Computed values

With HSE06, we obtain for Li-site Na (Na_Li) (next to 4 Li and 4 Si) in ZnLi2Si in F-43m, cubic (1 out of 16) a theoretical widest gap near the Fermi level of 0.556 eV and a theoretical gap between filled and empty levels of 0.556 eV.

With HSEsol, we obtain for Al4CO4 in Cmc21 a theoretical widest gap near the Fermi level of 5.129 eV and a theoretical gap between filled and empty levels of 5.129 eV.

With BLYP+D3, we obtain for a neutral interstitial Li atom (Li_i) in Al2In3NP4 in Cm, monoclinic (30 atoms per supercell) a theoretical widest gap near the Fermi level of 0.599 eV and a theoretical gap between filled and empty levels of 0.000 eV.

Calculations on Zn-site Nb (Nb_Zn) in ZnTe in F-43m, cubic (1 out of 16) with HSE06 yield a theoretical widest gap near the Fermi level of 1.268 eV, a net spin moment of the cell of 3 μB and a largest spin moment on one atom of 1.936 μB. Experiment gives undoped ZnTe (sphalerite, F-43m) a band gap of 2.25 eV (at Γ).